## chromium sulfide Cr$_{2}$S$_{3}$ (space group #166)
r²SCAN+rVV10 results
energy separation to the next valence band of the same spin: 0.04 eV

## manganese aluminum telluride MnAl$_{2}$Te$_{4}$ (space group #111)
r²SCAN+rVV10 results
energy separation to the next valence band of the same spin: 0.00 eV

## CsHO10P3V (space group C2/c, no. 15)
r²SCAN+U results
energy separation to the next valence band of the same spin: 0.11 eV

## Mn11Ta4O21 (space group P-3c1)
r²SCAN+U results
energy separation to the next valence band of the same spin: 0.05 eV

## sodium cobalt palladium oxide Na$_{2}$CoPd$_{2}$O$_{6}$ (space group #12)
r²SCAN+U results
energy separation to the next valence band of the same spin: 0.14 eV

## CaMn(SO4)2 (space group C2/m)
r²SCAN+U results
energy separation to the next valence band of the same spin: 0.28 eV

## silver mercury ruthenium fluoride Ag$_{2}$HgRuF$_{8}$ (space group #10)
DFT-r2SCAN results
energy separation to the next valence band of the same spin: 0.48 eV

## rubidium lead nickel chloride Rb$_{2}$PbNiCl$_{6}$ (space group #225)
r²SCAN+U+rVV10 results
energy separation to the next valence band of the same spin: 0.47 eV

## Li$_{2}$VHO$_{2}$ (space group #164)
DFT-r2SCAN results
energy separation to the next valence band of the same spin: 0.06 eV

## Ba$_{3}$MnSb$_{2}$O$_{9}$ (space group #15)
r²SCAN+U results
energy separation to the next valence band of the same spin: 0.00 eV

## AgGeF$_{6}$ (space group #12)
r²SCAN+rVV10 results
energy separation to the next valence band of the same spin: 0.45 eV

## Tl2US3 (space group #11)
r²SCAN+rVV10 results
energy separation to the next valence band of the same spin: 0.00 eV

## RbTlFe2Br8 (space group P-1)
r²SCAN+U+rVV10 results
energy separation to the next valence band of the same spin: 0.01 eV

## actinium cobalt fluoride AcCoF$_{6}$ (space group #12)
r²SCAN+U results
energy separation to the next valence band of the same spin: 0.00 eV

## Sr2BiCu3O6 (space group P4/mmm)
DFT-r2SCAN results
energy separation to the next valence band of the same spin: 0.00 eV

## K4CeBi3S8 (space group #166)
r²SCAN+rVV10 results
energy separation to the next valence band of the same spin: 1.77 eV
energy spacing ΔE between the α- and β-spin valence-band tops: 1.77 eV

## Ce2O2Se (space group P-3m1)
DFT-r2SCAN results
energy separation to the next valence band of the same spin: 0.00 eV

## Cr$_{2}$(PO$_{4}$)I (space group #14)
r²SCAN+U results
energy separation to the next valence band of the same spin: 0.00 eV

## cesium silver chromium chloride CsAgCrCl$_{6}$ (space group #5)
r²SCAN+U+rVV10 results
energy separation to the next valence band of the same spin: 0.00 eV

## lanthanum aluminum molybdenum oxide La$_{3}$Al$_{2}$MoO$_{9}$ (space group #164)
r²SCAN+U results
energy separation to the next valence band of the same spin: 0.18 eV

## CuFeICl3 (space group P1)
r²SCAN+U+rVV10 results
energy separation to the next valence band of the same spin: 0.01 eV

## TlCaMnBr5 (space group C2/c)
r²SCAN+U+rVV10 results
energy separation to the next valence band of the same spin: 0.09 eV

## sodium zinc vanadium chloride NaZnVCl$_{6}$ (space group #163)
r²SCAN+U results
energy separation to the next valence band of the same spin: 0.00 eV

## Na2NpMoO6 (space group P21/c)
DFT-r2SCAN results
energy separation to the next valence band of the same spin: 0.00 eV

## NiP3O9 (space group Pbcm)
r²SCAN+U results
energy separation to the next valence band of the same spin: 0.00 eV

## iron protactinium vanadium oxide FePaV$_{2}$O$_{6}$ (space group #1)
r²SCAN+U results
energy separation to the next valence band of the same spin: 0.03 eV

## magnesium manganese oxide MgMnO$_{3}$ (space group #62)
r²SCAN+U results
energy separation to the next valence band of the same spin: 0.11 eV

## IrClF$_{4}$ (space group #4)
r²SCAN+rVV10 results
energy separation to the next valence band of the same spin: 0.31 eV

## RuBr$_{3}$Cl (space group #63)
r²SCAN+rVV10 results
energy separation to the next valence band of the same spin: 0.00 eV

## NiSeO$_{4}$ (space group #31)
r²SCAN+U results
energy separation to the next valence band of the same spin: 0.07 eV

## La$_{2}$NiO$_{3}$F$_{2}$ (space group #66)
r²SCAN+U results
energy separation to the next valence band of the same spin: 0.63 eV

## MnMoN2 (space group P63/mmc)
DFT-r2SCAN results
energy separation to the next valence band of the same spin: 0.33 eV